Calculated properties

In5AgSe8 (space group P-42m) by r2SCAN+rVV10 → bulk modulus 34 GPa
Ga4ZnCo3 (space group Pmmm) by r²SCAN → bulk modulus 146 GPa
Bi3AsSe3 (space group P21/m) by r2SCAN+rVV10 → bulk modulus 30 GPa
Pt2PdZnO6 (space group Cmmm) by r²SCAN → bulk modulus 216 GPa
AgLaLiTe4 (space group P4/nmm) by r2SCAN+rVV10 → bulk modulus 35 GPa
TaPd23Sr8O32 (space group Imm2) by r²SCAN → bulk modulus 169 GPa
CoBaO2 (space group Cmcm) by r²SCAN → bulk modulus 81 GPa
PdCuO2 (space group P42/mmc) by r²SCAN → bulk modulus 172 GPa